the reaction CO2* → CO* + O* on Mo(110) precovered with 7.1 CO per nm² (1.12 nm² surface supercell) was studied in rev-vdW-DF2 (remark: this method missed its lab check on clean surfaces' barriers; no saddle, as the path falls straight to the products), where its energy of the proposed path's top above the adsorbed reactant equals 0.14 eV and its energy of the proposed path's top above the separately adsorbed products equals 1.59 eV.